DFT results

formula  symmetry  system  theory  remark  result  experiment
Sc2TaNbO8  Immm  -  DFT-r2SCAN  -  hole mass (harmonic mean over directions) 2.061 m_e  -
Cd<sub>4</sub>ZnS<sub>4</sub>Te  R3m, no. 160  (11-20) slab, thickness t = 6.2 Å  DFT-HSE06  -  surface energy 0.31 J/m2  -
HfNi<sub>2</sub>Si<sub>2</sub>  I4/mmm, no. 139  gallium-for-nickel substitution (GaNi), substitution level 1/10  DFT-PBEsol  -  density of states within about 0.4 eV of the Fermi level 0.436 states/eV per atom  -
Ag<sub>2</sub>SbF<sub>8</sub>  C2/m, no. 12  (100) slab, thickness t = 10.0 Å  BEEF-vdW  -  density of states within about 0.2 eV of the Fermi level 0.305 states/eV per atom  -
BaCa<sub>2</sub>Ti<sub>3</sub>F<sub>18</sub>  Immm, no. 71  -  DFT-r2SCAN  doubtful: the cell and its end members may not have kept one structure  energy of mixing from BaTiF6 and CaTiF6 in the Fm-3m structure 18.13 meV/atom  -
CaScCu2Ga2  P-3m1  neutral Cu vacancy, 36-atom cell, from the pure elements  DFT-HSE06  doubtful: it includes the strain energy of another functional's geometry  formation energy 1.46 eV  -
NbNi2Al3  P4/mmm  -  WC  -  bulk modulus 164 GPa  -
Mn5FeCo6  Cmmm  -  MEAM (force field)  -  bulk modulus 183 GPa  -
Ru3CoAgAl5  Cm  Pd substituting for Ru (next to 1 Ag, 7 Al, 2 Co and 4 Ru), 1 in 9  DFT-HSE06  -  density of states within about 0.4 eV of the Fermi level 0.253 states/eV per atom; spin polarisation near the Fermi level -0.58 %; net spin moment of the cell 8.638 μB; largest spin moment on one atom 2.479 μB  -
BiSeBr  P3m1, no. 156  -  HSE06+D3  -  lattice constant a 4.136 Å; lattice constant c 6.541 Å; density 6.302 g/cm³; mean distance to the nearest neighbour 2.906 Å; mean spacing of the layers 6.541 Å  BiSeBr (Pnma): density 6.94 g/cm³ (298 K, X-ray)
AgSbSe  Pnma, no. 62  (010) slab, thickness t = 6.4 Å  DFT-PBEsol  -  electron affinity 4.30 eV  -
Ti<sub>2</sub>Pt  I4/mmm, no. 139  neutral nitrogen at an interstitial site (N<sub>i</sub>), supercell size: 27 atoms, reference: pure elements  DFT-r2SCAN  doubtful  formation energy -1.98 eV  -
hexagonal La2O3  P-3m1  (10-11) surface, 11.8 Å film  SevenNet-0 (machine-learned potential)  -  surface energy 0.88 J/m2  -
Hf<sub>6</sub>Ti<sub>6</sub>TeS<sub>11</sub>Se<sub>12</sub>  P31m, no. 157  -  rVV10  -  density of states within about 0.4 eV of the Fermi level 0.313 states/eV per atom  -
Hf3TiS4Se4  -  Nb substituting for Hf (site 2 of 3) in a sheet, 1 in 9  DFT-r2SCAN  doubtful: the moment doesn't fit the electron count, so bands are partly filled on this k-mesh  calculated widest gap near the Fermi level 0.377 eV; calculated gap between filled and empty levels 0.000 eV  -
Nb<sub>2</sub>TiVO<sub>8</sub>  Imm2, no. 44  (010) slab, thickness t = 10.0 Å  DFT-r2SCAN  doubtful: a label or description may not fit the structure that was computed  mean distance to the nearest neighbour 1.910 Å; distance between the film's outermost nuclei 9.151 Å; shortest distance between two atoms 1.792 Å  -
TiNb<sub>5</sub>Co<sub>4</sub>Ni<sub>2</sub>  Imm2, no. 44  -  PET-OMat-S (machine-learned potential)  doubtful: the cell and its end members may not have kept one structure  energy of mixing from TiNb5Co6 and TiNb5Ni6 in the Immm structure 3.728 meV/atom  -
MgScNO  P4/mmm  Y substituting for Sc, 1 in 8  DFT (LDA)  doubtful: it includes the strain energy of another functional's geometry  substitution energy 1.13 eV  -
Al<sub>7</sub>BSb<sub>8</sub>  Imm2, no. 44  -  LAK  doubtful: it includes the strain energy of another functional's geometry  formation energy -0.02 eV/atom  -
SnGe7Se8  Pm  neutral Se vacancy (site 5 of 8), 32-atom cell, from the pure elements  DFT (LDA)  -  formation energy 1.97 eV  -
CuSbTe  Pnma, no. 62  (100) slab, thickness t = 12.8 Å  DFT-PBEsol  -  ionization energy 4.16 eV  -
Sr<sub>2</sub>Ir<sub>4</sub>ZnSn<sub>3</sub>  P-4m2, no. 115  neutral iridium vacancy (VIr) (site 2 of 3), 30-atom simulation cell  DFT-r2SCAN  -  density of states within about 0.4 eV of the Fermi level 0.449 states/eV per atom  -
HfS<sub>2</sub>Cl<sub>2</sub>  C2/m, no. 12  -  B1WC  -  onset of strong absorption (10 per μm) 4.401 eV; reflectance at 589 nm 15.45 %; refractive index at 589 nm 2.295; extinction coefficient at 589 nm 0.000; refractive index at 193 nm 2.770; extinction coefficient at 193 nm 1.303  -
Sc<sub>3</sub>Co<sub>2</sub>Ga  P4/mmm, no. 123  neutral antisite scandium on the gallium sublattice (ScGa), 24-atom simulation cell  DFT-HSE06  -  density of states within about 0.4 eV of the Fermi level 0.364 states/eV per atom; spin polarisation near the Fermi level 41.78 %; largest spin moment on one atom 1.505 μB  -
MgZr<sub>9</sub>In<sub>2</sub>  P4/mmm, no. 123  neutral hydrogen at an interstitial site (H<sub>i</sub>), 24-atom simulation cell  DFT-r2SCAN  -  density of states within about 0.4 eV of the Fermi level 0.855 states/eV per atom  -
Y3RuIn3Ge2  P-62m  (10-10) surface, 6.3 Å film  DFT-PBEsol  -  surface energy 1.22 J/m2  -
Hf<sub>3</sub>FeRh<sub>2</sub>  P4/mmm, no. 123  -  DFT-r2SCAN  -  net magnetic moment 0.18 μB/atom  -
Sr<sub>2</sub>Sb<sub>2</sub>O<sub>7</sub>  Cmcm, no. 63  -  rMS-RPBEl  doubtful: it includes the strain energy of another functional's geometry  formation energy -1.86 eV/atom  -
CaY<sub>2</sub>Au<sub>2</sub>CuIn<sub>3</sub>  Cm, no. 8  palladium-for-gold substitution (PdAu), substitution level 1/6  DFT-r2SCAN  -  substitution energy 0.03 eV  -
TlGeF<sub>2</sub>Br  P2<sub>1</sub>/m, no. 11  two-dimensional crystal, 2 layers thick  DFT (LDA)  -  ionization energy 6.02 eV  -
Ti<sub>3</sub>Co<sub>2</sub>Au<sub>3</sub>  P-62m, no. 189  -  PET-OMat-S (machine-learned potential)  -  shear modulus (Hill average) 59.13 GPa; Young's modulus (Hill average) 157.4 GPa; elastic constant C11 263.9 GPa; elastic constant C12 127.1 GPa; elastic constant C13 108.3 GPa; elastic constant C33 202.8 GPa  -
FeCoPt2  I4/mmm  (100) surface, 7.5 Å film  DFT-r2SCAN  -  density of states within about 0.2 eV of the Fermi level 0.656 states/eV per atom; spin polarisation near the Fermi level -45.29 %; largest spin moment on one atom 3.374 μB  -